α-NaFeO2-type HfN2Sr (space group No. 166) was studied in revPBE0, where its calculated smallest direct gap equals 2.557 eV.
Ga4P2AsSb (space group P3m1) was studied in PET-OMat-S (machine-learned potential) (remark: without LO-TO splitting), where its highest zone-center phonon frequency equals 338 cm-1.
Within HSE06, GeNiPd (space group No. 129) (+1.5% [110] uniaxial strain, lateral dimensions fixed) is found to have a lowest optical phonon at the zone centre (negative if imaginary) of 100.6 cm⁻¹.
VNbWC3 (space group I4mm) (+0.5% uniaxial strain along [100]) was studied in PET-MAD-S 1.6 (machine-learned potential) (remark: without LO-TO splitting), where its highest zone-center phonon frequency equals 721 cm-1.